DFT results

With HSE06, we obtain for Ag3CaSrBaO6 (No. 8) a mean atomic volume of 15.1 A^3/atom.